Ni2CuSn (Amm2) by PET-OMat-S (machine-learned potential) -> modulus of rigidity (Hill average) 51.48 GPa, VRH-averaged elastic modulus E 138.4 GPa, Voigt-Reuss-Hill Poisson ratio ν_VRH 0.344, polycrystalline longitudinal elastic wave velocity v_l 4.818 km/s, transverse sound velocity v_t of the polycrystalline aggregate 2.348 km/s, Debye characteristic temperature from elastic data 331.3 K
A-type Lu2O3 (P-3m1) by DFT-PBE -> modulus of rigidity (Hill average) 39.82 GPa, VRH-averaged elastic modulus E 109.7 GPa, second-order elastic constant C11 253.0 GPa, second-order elastic constant C12 142.6 GPa, second-order elastic constant C13 100.1 GPa [lab value: Lu2O3 (Mn2O3 type, Ia-3): shear modulus 69.31 GPa (polycrystal, 293 K, 96% dense, resonance); Lu2O3 (cubic, Ia-3): Young's modulus 180 GPa]
Zr10AlGaSb6 (P-31m) by PET-MAD-S 1.6 (machine-learned potential) -> modulus of rigidity (Hill average) 58.63 GPa, VRH-averaged elastic modulus E 147.5 GPa, second-order elastic constant C11 187.3 GPa, second-order elastic constant C12 63.21 GPa, second-order elastic constant C13 55.83 GPa, second-order elastic constant C33 189.8 GPa
LiNbTeO6 (R3) by PET-OMat-S (machine-learned potential) -> modulus of rigidity (Hill average) 90.11 GPa, VRH-averaged elastic modulus E 213.3 GPa, second-order elastic constant C11 216.3 GPa, second-order elastic constant C12 21.65 GPa, second-order elastic constant C13 77.37 GPa, second-order elastic constant C33 241.2 GPa
ordered ZnS0.6Te0.4 (R3m) by DFT (LDA) -> modulus of rigidity (Hill average) 31.16 GPa, VRH-averaged elastic modulus E 81.31 GPa, second-order elastic constant C11 117.4 GPa, second-order elastic constant C12 46.32 GPa, second-order elastic constant C13 41.48 GPa, second-order elastic constant C33 130.9 GPa
In4P3Sb (Amm2) by SevenNet-l3i5 (machine-learned potential) -> modulus of rigidity (Hill average) 25.16 GPa, VRH-averaged elastic modulus E 63.74 GPa, Voigt-Reuss-Hill Poisson ratio ν_VRH 0.267, Vickers hardness H_V from an empirical formula 3.799 GPa, polycrystalline longitudinal elastic wave velocity v_l 4.045 km/s, transverse sound velocity v_t of the polycrystalline aggregate 2.281 km/s
rock-salt MgSe by DFT-PBE -> modulus of rigidity (Hill average) 41.45 GPa, VRH-averaged elastic modulus E 101.3 GPa, second-order elastic constant C11 114.2 GPa, second-order elastic constant C12 33.93 GPa, second-order elastic constant C44 42.35 GPa
CuNi2AgAl4 (P4/mmm) by PET-OMat-S (machine-learned potential) -> modulus of rigidity (Hill average) 44.53 GPa, VRH-averaged elastic modulus E 120.2 GPa, second-order elastic constant C11 221.1 GPa, second-order elastic constant C12 57.11 GPa, second-order elastic constant C13 123.2 GPa, second-order elastic constant C33 148.6 GPa